Computed values

DFT-PBEsol gives VRuSi (space group F$\bar{4}$3m, cubic) a bulk modulus B of 199 GPa.
DFT-PBE predicts that AlCu$_{2}$InO$_{4}$ (space group P$\bar{3}$m1, trigonal) (in the unit cell of ScCu$_{2}$InO$_{4}$) has a bulk modulus B of 89 GPa.